{"compound": "Zr2W3TiC6", "space_group": "No. 99", "system": "ε_biax = +2% in the (100) plane, all other strains zero", "method": "r2SCAN-L", "density of states N(E) averaged over approximately E_F ± 0.4 eV [states/eV per atom]": 0.397}
{"compound": "CsMnC3N3", "space_group": "No. 225", "system": "uniaxial strain ε = -0.75% along [111]", "method": "PBEsol+SOC", "density of states N(E) averaged over approximately E_F ± 0.4 eV [states/eV per atom]": 0.233, "max. atomic spin moment m_s [μ_B]": 1.442, "maximum on-site orbital magnetic moment (absolute value) [μ_B]": 0.037}